Q: What does PW6B95-D3(BJ)//ωB97X-D3(BJ) give for the reaction of Nb(CH₃O)₅ with HCl to form Nb(CH₃O)₄Cl and CH₃OH in the gas phase (remark: the same calculation in ωB97M-V missed its lab check on transition metals' reaction enthalpies)?
A: The enthalpy of reaction at 298 K is -39.0 kJ mol⁻¹.

Q: What does rev-vdW-DF2 give for an ordered monolayer of the amine C4H11N (R-NH2 → RNH2*, R = butyl) on pristine (110) face of RuAl (3.99 molecules/nm², 1 per cell) (remark: this kind of calculation missed its lab check; r2SCAN+rVV10's magnetism here may be an artefact; such changes were mostly too negative)?
A: The overlayer-induced change in work function ΔW is -2.59 eV.

Task: estimate the r2SCAN meta-GGA result for indium-site scandium (ScIn) in InP (net charge 0 e).
Answer: average Bader charge of 4 P atoms 2.5 Å from the defect center -1.04 e and average Bader charge of 11 In atoms 4.2 Å from the defect center 0.82 e

Q: What does HSE06 on r2SCAN geometries give for a Zn atom (with a share of the trapped electrons; neighbours O at 1.90 and 2.13 Å; nearest metal Zn at 2.38 Å; 1.71 Å from the defect) at an O vacancy with one H 4.0 Å away (charge -1; as H on metal; the missing O was bonded to 1 Ga and 2 Zn; the metals nearest to the vacant site are Zn at 1.4 Å, Zn at 1.7 Å, Ga at 2.1 Å, Ga at 3.1 Å and Zn at 3.2 Å) in amorphous oxide of Ga and Zn in the atomic ratio 1:2 (remark: such values missed their lab check; a learned potential made the glass; metals trap two of the electrons, and in HSE06 such forms are almost never as stable as charge +1; the sign means little, as η is near 1)?
A: The ⁶⁷Zn quadrupole coupling constant (C_Q) is 42.1 MHz and the electric field gradient asymmetry parameter is 0.97.

Task: estimate the r2SCAN-D4/SMD//B3LYP-D4 result for the aqueous cleavage of the Si-Si bond of SiH(SiH3)(OH)-SiH3 (a cluster model of silicon) by HF2⁻ with NH4⁺ (3 further explicit waters, etchant at 1 mol/L, its parts already together, associative path) (remark: this method missed its lab check; the change with temperature is unreliable).
Answer: log10 of the Eyring rate constant per bond (s⁻¹) at 80 °C and 1 M preassociated etchant -0.1

Q: What does BEEF-vdW + harmonic transition-state theory on rescaled rev-vdW-DF2 geometries and vibrations give for O diffusion toward the bulk at the Sc-terminated ScSi(010) surface (axes c < a < b, the most weakly bound atom of an adsorbed layer of 5.2 O atoms/nm² (3 per cell), with the others left on the surface, from its most stable site up to 2.15 Å deep to that 2.15 to 4.3 Å deep) (remark: not checked against measurements; rough, as the saddle is mainly a motion of other atoms; the saddle leads to a state with a displaced host atom)?
A: The rate constant at 200 °C expressed as log₁₀(k/s⁻¹) is 4.5, the rate constant at 300 °C expressed as log₁₀(k/s⁻¹) is 6.0 and the rate constant at 400 °C expressed as log₁₀(k/s⁻¹) is 7.1.

Q: What does r2SCAN ΔSCF give for an O atom (neighbours Ga at 1.87 Å (which has 4 O), Zn at 2.01 Å (4 O), Zn at 2.01 Å (3 O), Zn at 2.02 Å (4 O); 2.73 Å from the defect) at interstitial H (charge -1; as H on metal; nearest metals Zn at 1.6 Å, In at 2.6 Å, Zn at 2.7 Å, Ga at 3.1 Å and Zn at 3.1 Å) in amorphous In-Ga-Zn oxide (In:Ga:Zn = 5:1:6) (remark: not checked against measurements; a learned potential made the glass; usually not the lowest form at this charge; includes a lasting rearrangement of the glass; without the cell's charged background, about 0.2 eV higher per unit of positive charge)?
A: The O 1s XPS binding energy shift vs. the mean over O atoms in the defect-free film is 0.65 eV.

Q: What does HSE06 hybrid DFT give for a titanium interstitial (Tiᵢ) in GaP (in the lowest-lying minimum on its diffusion path) (remark: not checked against measurements)?
A: The principal value of the isotropic elastic dipole tensor, P, for q = +1 and EF = E_VBM (positive = expansive) is 6.5 eV.

Task: estimate the HSE06 hybrid DFT result for a silicon-on-carbon antisite complexed with the carbon self-interstitial (Si_C–Cᵢ) in 4H-SiC (space group No. 186) (4H polytype, charge +1, spin 1/2, on the quasi-cubic site of C, about Cs symmetry, nucleus: Si with 4 C at 1.85 to 1.88 Å, 2.76 Å from the atom with the most spin, mean of 2 alike) (remark: this charge is never the stable one; the isotropic part lacks core polarization).
Answer: weakest principal silicon-29 hyperfine coupling -80.9 MHz, ²⁹Si A-tensor principal component of second-largest magnitude -81.4 MHz and silicon-29 hyperfine interaction along the principal axis of strongest coupling -107 MHz

Q: What does LAK ΔSCF on r2SCAN geometries give for a Zn atom (with a share of the trapped electrons; neighbours O at 1.90, 1.99 and 2.07 Å; nearest metal Ga at 2.38 Å; 4.61 Å from the defect) at an O vacancy holding one H (charge -1; as H on metal; the missing O was bonded to 2 Ga and 1 Zn; nearest metals Ga at 1.7 Å, Zn at 1.9 Å, Ga at 2.5 Å, Zn at 3.2 Å and Ga at 3.3 Å) in In-Ga-Zn oxide (amorphous, 1:3:6 metal atomic ratio) (remark: not checked against measurements; a learned potential made the glass; it may ionize in a larger cell; metals trap two of the electrons, and in HSE06 such forms are almost never as stable as charge +1; without the cell's charged background, about 0.2 eV higher per unit of positive charge)?
A: The Zn 2p XPS binding energy shift vs. the mean over Zn atoms in the defect-free film is -0.69 eV.

Q: What does GGA-PBEsol give for beryllium-doped ZrO₂ in the polar Pca2_1 phase, Be on 3.12% of cation sites with compensating V_O on 1.56% of O sites ((111) film, 0% biaxial strain, Zr₃₁BeO₆₃ SQS cell, homogeneous polarization switching with polar and spacer layers interchanged) (remark: not checked against measurements)?
A: The energy barrier for polarization reversal is 24.0 meV per formula unit, the energy of the switched state relative to the initial state, with the dopant sites unchanged is -6.3 meV per formula unit and the half of the polarisation reversal 2P_s along the c-axis is 47.3 μC cm⁻².

Task: estimate the r2SCAN+rVV10 on rescaled r2SCAN geometries result for Ar trapped at a vacancy of Al in Mo3Al (space group Pm-3n) (remark: not checked against measurements).
Answer: log₁₀(N_vac/N_host) for a trapped Ar fraction of 0.5 at T = 100 °C -86.9, log₁₀(N_vac/N_host) for a trapped Ar fraction of 0.5 at T = 400 °C -48.8 and log₁₀(N_vac/N_host) for a trapped Ar fraction of 0.5 at T = 800 °C -31.2

Task: estimate the r2SCAN on r2SCAN+rVV10 geometries result for intact adsorbed GaCl3 on Si(100)-(2×1), with one OH and one H on each dimer, and every OH on the same side of the row (coverage 0.85 per nm²) (remark: the surface is metastable, as it has a lower form).
Answer: ΔVL on adsorption with respect to the adsorbate-free substrate 0.85 eV

Q: What does ωB97M-V//ωB97X-D3(BJ) give for the gas-phase reaction Co(tmeda)Cl₂ + SiH₂Cl₂ → CoH(tmeda)Cl + SiHCl₃ (tmeda: tetramethylethylenediamine) (remark: not checked against measurements)?
A: The enthalpy of reaction at 298 K is 86.0 kJ mol⁻¹, the reaction free energy ΔG at 100 °C and 1 bar is 83.4 kJ mol⁻¹, the reaction free energy ΔG at 200 °C and 1 bar is 82.2 kJ mol⁻¹, the reaction free energy ΔG at 300 °C and 1 bar is 80.8 kJ mol⁻¹ and the reaction free energy ΔG at 400 °C and 1 bar is 79.3 kJ mol⁻¹.

Task: estimate the r2SCAN on r2SCAN+rVV10 geometries result for a surface Zn atom (bonded to 3 O, and to Cl of the adsorbate; level with the adsorbate-free surface's top heavy atom) beside reacted BCl3 (split into BCl2 (on O and Zn) and Cl (on Zn)) on clean wz-ZnO(101̄0) surface (adsorbed at a surface density of 0.75 × 10¹⁴ per cm²) (remark: other products may be lower).
Answer: ground-state Bader charge of Zn 1.26 e and Bader atomic charge q(Zn) in the core-hole final state, hole charge counted 1.83 e

Task: estimate the LDA + Landauer transport result for the bcc Mo(001)/Mo(001) interface with 45.3 × 10¹⁴ O atoms/cm² between the two sides (stacking from bottom to top, close-packed rows parallel) (remark: the same calculation in r2SCAN missed its lab check on sharp joins of pure metals; an idealized interface; its magnetic state is unsure; a lower structure may exist).
Answer: spin-up RA product 25.6 fΩ m² and spin-down specific resistance 14.0 fΩ m²